{"formula": "GeSe", "sg": "#216", "case": "pressurized to 2 GPa", "xc": "r2SCAN+rVV10", "DOS near EF (about ±0.2 eV) [states/eV per atom]": 0.237, "average electron speed at the Fermi level [10⁵ m/s]": 4.433, "enthalpy difference with respect to the B1 phase [meV atom⁻¹]": 439.6}
{"formula": "FeCo6Ni2", "sg": "Immm", "xc": "r2SCAN meta-GGA", "remark": "doubtful: two programs disagree under PBEsol", "DOS near EF (about ±0.2 eV) [states/eV per atom]": 0.929, "degree of spin polarisation around EF [%]": -70.36}
{"formula": "AgSbO2", "sg": "#166", "xc": "DFT (PBEsol)", "DOS near EF (about ±0.2 eV) [states/eV per atom]": 1.058, "average electron speed at the Fermi level [10⁵ m/s]": 2.686}
{"formula": "SrZn3Ga", "sg": "#107", "xc": "WC", "DOS near EF (about ±0.2 eV) [states/eV per atom]": 0.432}
{"formula": "AgZn4As3", "sg": "#166", "xc": "SCAN+rVV10", "DOS near EF (about ±0.2 eV) [states/eV per atom]": 0.089}
{"formula": "Ta8Co", "sg": "#139", "case": "(001) in-plane biaxial strain of -2%", "xc": "DFT (PBEsol)", "DOS near EF (about ±0.2 eV) [states/eV per atom]": 0.801, "ΔE vs. the undeformed cell [meV atom⁻¹]": 12.71, "average in-plane stress (σxx + σyy)/2 (tensile > 0) [GPa]": -6.372}
{"formula": "Fe4Ga3Si", "sg": "Im-3m", "xc": "TASK", "DOS near EF (about ±0.2 eV) [states/eV per atom]": 0.886, "degree of spin polarisation around EF [%]": -75.72, "maximum spin magnetic moment on a single atom [Bohr magnetons]": 2.384}
{"formula": "Mn2PdNiSb2", "sg": "#160", "case": "(0001) in-plane biaxial strain of +1%", "xc": "r2SCAN meta-GGA", "DOS near EF (about ±0.2 eV) [states/eV per atom]": 0.301, "degree of spin polarisation around EF [%]": 42.53, "maximum spin magnetic moment on a single atom [Bohr magnetons]": 4.055}
{"formula": "Co2Pd2Si", "sg": "#65", "xc": "MVS", "DOS near EF (about ±0.2 eV) [states/eV per atom]": 1.256, "degree of spin polarisation around EF [%]": -73.99, "maximum spin magnetic moment on a single atom [Bohr magnetons]": 1.835}
{"formula": "PTeSe3", "sg": "#11", "case": "pressurized to 6 GPa", "xc": "r2SCAN meta-GGA", "remark": "doubtful", "DOS near EF (about ±0.2 eV) [states/eV per atom]": 0.377}
{"formula": "Co3PdNi4", "sg": "#8", "xc": "HSE06 hybrid DFT", "DOS near EF (about ±0.2 eV) [states/eV per atom]": 0.235, "degree of spin polarisation around EF [%]": -17.92, "maximum spin magnetic moment on a single atom [Bohr magnetons]": 2.201}
{"formula": "FeCo3Zn4", "sg": "#123", "case": "(001) in-plane biaxial strain of +3%", "xc": "DFT (PBEsol)", "DOS near EF (about ±0.2 eV) [states/eV per atom]": 1.369, "degree of spin polarisation around EF [%]": -77.93, "maximum spin magnetic moment on a single atom [Bohr magnetons]": 2.375, "ΔE vs. the undeformed cell [meV atom⁻¹]": 4.954, "average in-plane stress (σxx + σyy)/2 (tensile > 0) [GPa]": 1.690}
{"formula": "PbSn2ZnS4", "sg": "#10", "xc": "vdW-DF-C09", "DOS near EF (about ±0.2 eV) [states/eV per atom]": 0.059}
{"formula": "CuInGaTe4", "sg": "#16", "xc": "DFT (PBEsol)", "DOS near EF (about ±0.2 eV) [states/eV per atom]": 0.552}
{"formula": "Pb3Hg2Se5", "sg": "R-3m", "xc": "DFT-LDA", "DOS near EF (about ±0.2 eV) [states/eV per atom]": 0.057}
{"formula": "Fe3Al2", "sg": "#43", "case": "(010) in-plane biaxial strain of -2.4%", "xc": "OFR2", "remark": "doubtful: the average over energy may be far from the value at the Fermi level itself, and can even change the other way", "DOS near EF (about ±0.2 eV) [states/eV per atom]": 0.617}